First-principles data

Q: What does r²SCAN give for Ag on the Al site (site 2 of 3) in intermetallic MnAl6 (Cmcm) (substituted fraction x = 1/24)?
A: The lattice constant a is 7.480 Å, the lattice constant b is 6.434 Å, the lattice constant c is 8.756 Å, the mean distance from the doped site to its 11 nearest neighbours is 2.765 Å and the change in volume per atom is 0.720 %.

Q: What does r²SCAN give for F on the O site in Ni2SiO4 spinel (substituted fraction x = 1/16)?
A: The lattice constant a is 8.101 Å, the mean distance from the doped site to its nearest neighbour is 1.595 Å and the change in volume per atom is 2.056 %.

Task: estimate the r²SCAN result for In on the Mo site in majindeite (Mg2Mo3O8) (substituted fraction x = 1/6).
Answer: lattice constant a 5.943 Å, lattice constant c 10.06 Å and mean distance from the doped site to its 6 nearest neighbours 2.127 Å

Q: What does r2SCAN+D3(BJ) give for As on the Te site in SbTeBr (P3m1) (substituted fraction x = 1/9)?
A: The lattice constant a is 4.139 Å, the lattice constant c is 6.630 Å, the mean distance from the doped site to its 3 nearest neighbours is 2.713 Å and the change in volume per atom is -2.816 %.

Task: estimate the r²SCAN result for Ge on the Si site in CsCl-type FeSi (substituted fraction x = 1/16).
Answer: lattice constant a 2.736 Å, mean distance from the doped site to its 8 nearest neighbours 2.392 Å and change in volume per atom 0.959 %

Q: What does r²SCAN give for intermetallic Ni2AuIn2 (P4/mbm)?
A: The lattice constant a is 6.900 Å and the lattice constant c is 3.363 Å.

Q: What does r²SCAN give for S on the Se site (next to 4 Sr and 2 Y) in strontium yttrium selenide (Sr4YSe5) (I4/m) (substituted fraction x = 1/15)?
A: The lattice constant a is 9.690 Å, the lattice constant c is 6.135 Å, the mean distance from the doped site to its 6 nearest neighbours is 2.996 Å and the change in volume per atom is -0.672 %.

Task: estimate the PBEsol result for MgZn4SeTe4 (Cm).
Answer: lattice constant a 7.378 Å, lattice constant b 4.273 Å, lattice constant c 17.73 Å, density 5.251 g/cm³, mean distance to the nearest neighbour 2.585 Å and mean distance from Te to its 4 nearest neighbours 2.646 Å

Q: What does r²SCAN give for intermetallic Cu7Sn (Fm-3m)?
A: The lattice constant a is 7.421 Å.

Task: estimate the r²SCAN result for B on the N site (site 2 of 3) in Hf5TiC3N3 (P3m1) (substituted fraction x = 1/9).
Answer: lattice constant a 3.225 Å, lattice constant c 15.76 Å, mean distance from the doped site to its 6 nearest neighbours 2.304 Å and change in volume per atom 1.042 %

Task: estimate the r²SCAN result for intermetallic Nb4Ru5Zn (P4/mmm).
Answer: lattice constant a 3.157 Å, lattice constant c 15.37 Å, density 10.22 g/cm³, mean distance to the nearest neighbour 2.687 Å and shortest distance between two atoms 2.634 Å

Q: What does r²SCAN give for Mg on the Sc site in intermetallic Y2ScRh3 (P4/mmm) (substituted fraction x = 1/4)?
A: The lattice constant a is 3.324 Å, the lattice constant c is 10.12 Å, the mean distance from the doped site to its 8 nearest neighbours is 2.829 Å and the change in volume per atom is -0.838 %.

Q: What does r²SCAN give for calcium copper oxide (CaCu3O4) (Pm-3n)?
A: The lattice constant a is 5.538 Å.

Task: estimate the r²SCAN result for Ca3Ti5SbO12 (Cm) (small pair separation).
Answer: lattice constant a 9.902 Å, lattice constant b 9.351 Å, lattice constant c 10.30 Å and shortest distance between the two Sb atoms 3.024 Å

Q: What does r²SCAN give for Sc4BiAsSe2 (P2/m)?
A: The lattice constant a is 6.848 Å, the lattice constant b is 3.950 Å and the lattice constant c is 6.925 Å.

Task: estimate the r²SCAN result for VHf4TaC6 (P1).
Answer: lattice constant a 3.207 Å, lattice constant b 6.418 Å and lattice constant c 7.167 Å

Task: estimate the PBEsol result for Ti on the Mn site in lithium manganese fluoride (Li2MnF5) (C2/c) (substituted fraction x = 1/4).
Answer: lattice constant a 10.03 Å, lattice constant b 5.054 Å, lattice constant c 7.357 Å, mean distance from the doped site to its 4 nearest neighbours 1.864 Å and change in volume per atom 1.930 %

Q: What does r²SCAN give for Ge on the In site in intermetallic Ir5In2Sn5 (I4mm) (substituted fraction x = 1/6)?
A: The lattice constant a is 8.565 Å, the lattice constant c is 6.465 Å, the mean distance from the doped site to its 10 nearest neighbours is 2.945 Å and the change in volume per atom is -0.753 %.

Q: What does r²SCAN give for Ni on the Cu site in palladium copper antimonide (Pd5Cu2Sb) (Fmmm) (substituted fraction x = 1/8)?
A: The lattice constant a is 9.207 Å, the lattice constant b is 9.199 Å, the lattice constant c is 11.41 Å, the mean distance from the doped site to its 9 nearest neighbours is 2.554 Å and the change in volume per atom is 0.115 %.

Q: What does r²SCAN give for Co3Se4O10Cl2 (C2/m)?
A: The lattice constant a is 7.241 Å, the lattice constant b is 13.96 Å and the lattice constant c is 5.863 Å.

Q: What does PBEsol give for intermetallic Fe6CoPd3Ni2 (P4mm)?
A: The lattice constant a is 2.623 Å and the lattice constant c is 21.06 Å.

Q: What does r²SCAN give for Nb on the Ta site (site 2 of 2) in tantalum titanium vanadium carbide (Ta3Ti2VC6) (P-1) (substituted fraction x = 1/6)?
A: The lattice constant a is 3.101 Å, the lattice constant b is 5.344 Å, the lattice constant c is 8.173 Å, the mean distance from the doped site to its 6 nearest neighbours is 2.210 Å and the change in volume per atom is 0.081 %.

Q: What does r²SCAN give for copper zirconium fluoride (CuZrF6) (C2/m)?
A: The lattice constant a is 7.776 Å, the lattice constant b is 7.911 Å, the lattice constant c is 5.618 Å, the density is 3.519 g/cm³, the mean distance to the nearest neighbour is 1.944 Å and the β of the conventional cell is 132.8 °.

Task: estimate the r²SCAN result for nickel arsenide (Ni5As2) (Ibam).
Answer: lattice constant a 5.847 Å, lattice constant b 11.22 Å, lattice constant c 4.978 Å, density 9.014 g/cm³, mean distance to the nearest neighbour 2.339 Å and shortest distance between two atoms 2.321 Å

Q: What does HSE06 give for P on the O site (4-fold site) in post-perovskite MgGeO3 (substituted fraction x = 1/18)?
A: The lattice constant a is 2.816 Å, the lattice constant b is 9.771 Å, the lattice constant c is 7.299 Å, the mean distance from the doped site to its 4 nearest neighbours is 2.341 Å and the change in volume per atom is 10.20 %.

Task: estimate the r²SCAN result for intermetallic Mg2Sc2Pd (I4/mmm).
Answer: lattice constant a 3.301 Å and lattice constant c 19.41 Å

Q: What does r²SCAN give for Nb on the Hf site (site 2 of 3) in Hf3Ti3C2N4 (P3m1) (substituted fraction x = 1/12)?
A: The lattice constant a is 3.132 Å, the lattice constant c is 15.27 Å, the mean distance from the doped site to its 6 nearest neighbours is 2.270 Å and the change in volume per atom is -0.313 %.

Q: What does r²SCAN give for ordered Hf0.375Zr0.625N (P-1)?
A: The lattice constant a is 3.226 Å, the lattice constant b is 5.604 Å and the lattice constant c is 10.68 Å.

Task: estimate the r²SCAN result for HfAg3 (P4/nmm).
Answer: lattice constant a 3.219 Å, lattice constant c 14.30 Å, density 11.25 g/cm³, mean distance to the nearest neighbour 2.869 Å and shortest distance between two atoms 2.825 Å

Task: estimate the r²SCAN result for Sb on the Ge site in a sheet of Ge2PtSe2Te2 (substituted fraction x = 1/10).
Answer: lattice constant a 3.859 Å, lattice constant b 11.53 Å, height between the outermost atoms 6.408 Å, mean distance from the doped site to its 4 nearest neighbours 2.712 Å and change in area per atom 1.876 %

Task: estimate the r²SCAN result for Ga3AlNP3 (P3m1).
Answer: lattice constant a 3.701 Å and lattice constant c 12.17 Å

Q: What does HSE06 give for Cr on the Al site in β-Al2TiO5 (dopant: Cr, 8.33%)?
A: The lattice constant a is 3.607 Å, the lattice constant b is 9.351 Å, the lattice constant c is 9.650 Å, the mean distance from the doped site to its 6 nearest neighbours is 1.968 Å and the change in volume per atom is 0.702 %.